DFT results

amorphous In-Ga-Zn oxide (In:Ga:Zn = 2:1:2), In atom (bonded to 5 O and 1 H; to 5 O without the defect; 1.83 Å from the defect) at interstitial H (charge -1; as H on metal; nearest metals Zn at 1.8 Å, In at 1.8 Å, Zn at 3.0 Å, Ga at 3.0 Å and In at 3.0 Å) / r²SCAN (remark: such values missed their lab check, which had only other elements; a learned potential made the glass; usually not the lowest form at this charge; includes a lasting rearrangement of the glass) / QCC C_Q for In-115 213 MHz / quadrupolar asymmetry 0.61
amorphous InGaZnO4 of low density (5.53 g/cm³), In atom (bonded to 6 O; to 5 O without the defect; 3.80 Å from the defect) at interstitial H (charge -1; as H on metal; nearest metals Ga at 1.6 Å, Zn at 1.7 Å, Ga at 3.1 Å, Ga at 3.1 Å and Ga at 3.1 Å) / r²SCAN (remark: such values missed their lab check, which had only other elements; a learned potential made the glass; usually not the lowest form at this charge) / QCC C_Q for In-115 277 MHz / quadrupolar asymmetry 0.67
a-InGaZnO (In:Ga:Zn = 3:1:2), In atom (bonded to 6 O; 2.60 Å from the defect) at interstitial H (charge -1; as a hydroxyl; nearest metals Zn at 2.2 Å, In at 2.4 Å, In at 2.6 Å, In at 2.7 Å and Ga at 3.0 Å) / HSE06 on r²SCAN geometries (remark: such values missed their lab check, which had only other elements; a learned potential made the glass; metals trap two of the electrons, and in HSE06 such forms are almost never as stable as charge +1) / QCC C_Q for In-115 -228 MHz
amorphous indium-zinc oxide (5:1 In:Zn), In atom (neighbours O at 2.10, 2.16, 2.18, 2.25 and 2.61 Å; H at 1.91 Å; nearest metal In at 3.11 Å; 1.91 Å from the defect) at an O vacancy holding one H (charge +1; as H on metal; the missing O was bonded to 3 In; nearest metals In at 2.1 Å, In at 2.3 Å, In at 2.5 Å, In at 3.1 Å and In at 3.2 Å) / LAK on r²SCAN geometries (remark: such values missed their lab check, which had only other elements; a learned potential made the glass) / QCC C_Q for In-115 -197 MHz / quadrupolar asymmetry 0.30
a-InGaZnO (In:Ga:Zn = 4:1:1), In atom (bonded to 5 O at 2.04 to 2.26 Å), defect-free, quenched sample 1 / r²SCAN with semicore states (remark: such values missed their lab check, which had only other elements; a learned potential made the glass) / QCC C_Q for In-115 252 MHz
amorphous indium-gallium oxide (1:1 In:Ga), In atom (bonded to 5 O; 3.83 Å from the defect) at an O vacancy holding one H (charge +1; as H on metal; the missing O was bonded to 1 In and 2 Ga; nearest metals Ga at 1.7 Å, In at 2.2 Å, Ga at 2.8 Å, In at 3.4 Å and Ga at 3.6 Å) / r²SCAN (remark: such values missed their lab check, which had only other elements; a learned potential made the glass; includes a lasting rearrangement of the glass) / QCC C_Q for In-115 -301 MHz / quadrupolar asymmetry 0.35
amorphous In-Ga-Zn oxide (In:Ga:Zn = 2:1:1), In atom (bonded to 5 O; 3.34 Å from the defect) at interstitial H (charge +1; as a hydroxyl; nearest metals Zn at 2.4 Å, Ga at 2.5 Å, In at 2.6 Å, In at 2.7 Å and In at 2.7 Å) / LAK on r²SCAN geometries (remark: such values missed their lab check, which had only other elements; a learned potential made the glass) / QCC C_Q for In-115 195 MHz
amorphous In-Ga oxide (In:Ga = 3:1), In atom (bonded to 5 O; 2.62 Å from the defect) at interstitial H (charge -1; as a hydroxyl; nearest metals In at 2.6 Å, In at 2.6 Å, In at 2.6 Å, In at 2.8 Å and In at 3.1 Å) / r²SCAN (remark: such values missed their lab check, which had only other elements; a learned potential made the glass; it may ionize in a larger cell; metals trap two of the electrons, and in HSE06 such forms are almost never as stable as charge +1; includes a lasting rearrangement of the glass; the sign means little, as η is near 1) / QCC C_Q for In-115 -103 MHz / quadrupolar asymmetry 0.97
a-InGaZnO (In:Ga:Zn = 10:1:1), In atom (with a share of the trapped electrons; neighbours O at 2.11, 2.14, 2.24, 2.29 and 2.31 Å; nearest metal In at 2.88 Å; 1.91 Å from the defect) at an O vacancy (charge 0; the missing O was bonded to 3 In; nearest metals In at 1.3 Å, In at 1.9 Å, In at 2.5 Å, In at 3.6 Å and In at 3.6 Å) / HSE06 on r²SCAN geometries (remark: such values missed their lab check, which had only other elements; a learned potential made the glass; includes a lasting rearrangement of the glass) / QCC C_Q for In-115 -219 MHz / quadrupolar asymmetry 0.64